Calculated properties

the reaction CH3CH2I* → CH3CHI* + H* on Ru(0001) precovered with 2.9 tmm per nm² (1.02 nm² cell, tmm: trimethylenemethane) was studied in r²SCAN+rVV10//rev-vdW-DF2 (remark: not checked against measurements), where its ΔrE for separately adsorbed species equals 0.04 eV.

Within r²SCAN+rVV10//rev-vdW-DF2, the reaction CF2C(O)O* → CFC(O)O* + F* on Ir(100) (remark: not checked against measurements) is found to have a ΔrE for separately adsorbed species of -0.64 eV.

the reaction (EtCp)* → cyclo[C(CHCH3)CHCHCHCH]* + H* on Al-terminated Ni2Al3(10-11) was studied in r²SCAN+rVV10//rev-vdW-DF2 (remark: not checked against measurements), where its ΔrE for separately adsorbed species equals -0.39 eV.

Within RPBE//rev-vdW-DF2, CHCHCCH(O)CH₂CH₂CC* + O* -> CHCHCCH(O)CH₂CHCC* + OH* on Rh (100) (remark: not checked against measurements) is found to have a ΔrE for separately adsorbed species of 0.49 eV.

the reaction Zr(N(CH3)2)3(Cp)* + H* → Zr(N(CH3)2)3* + CpH* on Al-terminated D023-ZrAl3(110) was studied in RPBE//rev-vdW-DF2 (remark: this method puts whole depositions too far uphill), where its ΔrE for separately adsorbed species equals -0.67 eV.

Within r²SCAN+rVV10//rev-vdW-DF2, CH₃NH(ads) → CH₂NH(ads) + H(ads) on Al-terminated NiAl(100) (remark: not checked against measurements) is found to have a ΔrE for separately adsorbed species of -0.19 eV.

the reaction Ti(CH2)(CH3)Cp2* → Ti(CH3)Cp2* + CH2* on Si-terminated TiSi(210) (axes b < c < a) was studied in RPBE//rev-vdW-DF2 (remark: this method puts whole depositions too far uphill), where its ΔrE for separately adsorbed species equals -0.11 eV.

the reaction HfCp(NH)Cl2* → HfCp(NH)Cl* + Cl* on Hf/N-terminated HfN(100) was studied in rev-vdW-DF2 (remark: this method puts whole depositions too far uphill), where its ΔrE for separately adsorbed species equals -0.18 eV.

the reaction Al(N(CH3)2)3* → Al(N(CH3)2)2* + N(CH3)2* on Al/Cu-terminated η2-CuAl(001) (axes b < c < a) was studied in rev-vdW-DF2 (remark: this method puts whole depositions too far uphill), where its ΔrE for separately adsorbed species equals -0.33 eV.

the surface step SiI₂OH* → SiI₂* + OH* on molybdenum/silicon-terminated tetragonal MoSi₂(110) was studied in r²SCAN+rVV10//rev-vdW-DF2 (remark: not checked against measurements), where its ΔrE for separately adsorbed species equals 0.64 eV.

the reaction MoH2Cp2* + O* → MoH2(Cp)* + cyclo[CH(O)CHCHCHCH]* on Mo(110) was studied in rev-vdW-DF2 (remark: this method puts whole depositions too far uphill; an adsorbate's ring lies on the surface, and has nearly left its metal), where its ΔrE for separately adsorbed species equals 1.33 eV.

CH₃CH₂CH₃* scission to CH₃CH₂CH₂* + H* on Si-terminated ZrSi₂ (021) (axis convention c < a < b) was studied in optB88-vdW//rev-vdW-DF2 (remark: not checked against measurements), where its ΔrE for separately adsorbed species equals -0.69 eV.